GGA-PBEsol run on willemite-II Si3N4 finished: minimum optical phonon frequency ω_min at the Γ point (imaginary modes negative) = 272.6 cm^-1, average high-frequency dielectric constant = 4.743; vs measured: Si3N4 (phase not stated): electronic permittivity 4
LDA run on TiZrBa2O6 (No. 99), +1% uniaxial strain along [100] finished: minimum optical phonon frequency ω_min at the Γ point (imaginary modes negative) = 90.14 cm^-1
GGA-PBE run on Ge5SiN8 (No. 82), +2.25% shear strain between [100] and [001] finished: minimum optical phonon frequency ω_min at the Γ point (imaginary modes negative) = 152.8 cm^-1, average high-frequency dielectric constant = 5.678, long-wavelength refractive index n_∞ averaged over polarisation directions = 2.383
PET-OMAD-S+D3(BJ) (machine-learned potential) run on In2PI (No. 160) finished: minimum optical phonon frequency ω_min at the Γ point (imaginary modes negative) = 24.50 cm^-1
PET-OMat-S (machine-learned potential) run on NiSnTe2 (No. 166) finished: minimum optical phonon frequency ω_min at the Γ point (imaginary modes negative) = 66.25 cm^-1
Tersoff (force field) run on GeSi2 (No. 156) finished: minimum optical phonon frequency ω_min at the Γ point (imaginary modes negative) = 106.5 cm^-1
PET-OMat-S+D3(BJ) (machine-learned potential) run on Ga3In2Sb5 (No. 119) finished: minimum optical phonon frequency ω_min at the Γ point (imaginary modes negative) = 31.32 cm^-1
GGA-PBE run on Mo2SSe3, ultrathin sheet, +1% uniaxial strain along a shortest lattice vector finished: minimum optical phonon frequency ω_min at the Γ point (imaginary modes negative) = 112.5 cm^-1
MACE-MPA-0 (machine-learned potential) run on GeSSe, ultrathin sheet, +2% biaxial strain in its plane finished: minimum optical phonon frequency ω_min at the Γ point (imaginary modes negative) = 118.8 cm^-1
GGA-PBE run on AuLiB2Si2 (No. 164) finished: minimum optical phonon frequency ω_min at the Γ point (imaginary modes negative) = -95.52 cm^-1
MACE-MPA-0 (machine-learned potential) run on InB5N6 (No. 156) finished: minimum optical phonon frequency ω_min at the Γ point (imaginary modes negative) = 81.28 cm^-1
GGA-PBEsol run on GaAlP2S8 (No. 5) finished: minimum optical phonon frequency ω_min at the Γ point (imaginary modes negative) = 56.71 cm^-1
MACE-MPA-0 (machine-learned potential) run on ZrCoP2 (No. 129) finished: minimum optical phonon frequency ω_min at the Γ point (imaginary modes negative) = 93.37 cm^-1
GGA-PBEsol run on Li2GeMoO6 (No. 148), +3% shear strain between [11-20] and [1-100] finished: minimum optical phonon frequency ω_min at the Γ point (imaginary modes negative) = 107.8 cm^-1, average high-frequency dielectric constant = 6.187, long-wavelength refractive index n_∞ averaged over polarisation directions = 2.487
GGA-PBE run on SiGe (No. 69) finished: minimum optical phonon frequency ω_min at the Γ point (imaginary modes negative) = 108.5 cm^-1
PET-OMAD-S+D3(BJ) (machine-learned potential) run on BiSbSeTe2 (No. 160), +1.5% biaxial strain in the (0001) plane, other dimensions held finished: minimum optical phonon frequency ω_min at the Γ point (imaginary modes negative) = 47.18 cm^-1
PET-MAD-S 1.6 (machine-learned potential) run on α-PdTi, +4.5% uniaxial strain along [010], other dimensions held finished: minimum optical phonon frequency ω_min at the Γ point (imaginary modes negative) = 75.09 cm^-1
SevenNet-0 (machine-learned potential) run on Sc2BN3 (No. 164) finished: minimum optical phonon frequency ω_min at the Γ point (imaginary modes negative) = -610.4 cm^-1
PBE+D3(BJ) run on TiZrS4 (P3m1), +1.5% uniaxial strain along [11-20] finished: minimum optical phonon frequency ω_min at the Γ point (imaginary modes negative) = -33.43 cm^-1
PBE+D3(BJ) run on beta-GaSe (No. 194) finished: minimum optical phonon frequency ω_min at the Γ point (imaginary modes negative) = 19.02 cm^-1
GGA-PBEsol run on IrNi3 (Pmm2) finished: minimum optical phonon frequency ω_min at the Γ point (imaginary modes negative) = 128.7 cm^-1
PET-OMAD-S (machine-learned potential) run on Pb3TlCs2I9 (No. 164) finished: minimum optical phonon frequency ω_min at the Γ point (imaginary modes negative) = -36.82 cm^-1
GFN1-xTB (tight binding) run on Sn2Ge5Si5 (Pm) finished: minimum optical phonon frequency ω_min at the Γ point (imaginary modes negative) = -35.48 cm^-1
GGA-PBEsol run on wurtzite MgTe, +2.4% biaxial strain in the (0001) plane, other dimensions held finished: minimum optical phonon frequency ω_min at the Γ point (imaginary modes negative) = 40.08 cm^-1, average high-frequency dielectric constant = 5.572, long-wavelength refractive index n_∞ averaged over polarisation directions = 2.360, birefringence n_∥ − n_⊥ relative to the optic axis = 0.025